DFT results

r²SCAN molecular dynamics gives the recoil ejection of Hf from the surface of monoclinic HfO2(-111), initially bare, with O replaced by 2 Cl at 0.8 per nm² (kick along the outward normal to the Hf atom, which has 5 Hf-O and 2 Hf-Cl bonds to the surface and lies 1.77 Å below the highest atom, 1.31 nm² cell at 0 K, one trajectory after a recoil of 25.53 eV, the departing fragment being the kicked atoms with any ligands that hung on them, less any that have broken away) a M_frag (atomic spheres) at 107.06 fs of 0.00 μ_B, a M_frag (atomic spheres) at 143.96 fs of 0.00 μ_B and a M_frag (atomic spheres) at 184.58 fs of 0.00 μ_B.